Computed values

tetragonal Au3CoSc4 (space group P4/mmm); r2SCAN; calculated band gap including spin-orbit coupling 0.00 eV
rhombohedral RhFeCa3O6 (space group R-3c); r2SCAN+U shifted to the HSE06 gap; refractive index extrapolated to infinite wavelength 2.17; clamped-ion dielectric permittivity ε(∞) 4.69; n(589 nm) 2.26; static electronic birefringence 0.255; Δn(589 nm) 0.353; Abbe number 13